Simulation summary

| formula | space group | case | method | magnetic moment of N [μB] |
|---|---|---|---|---|
| Co | Fm-3m, No. 225 | nitrogen interstitial ($\mathrm{N_{i}}$), 108-site supercell | DFT (r2SCAN) | 0.03 |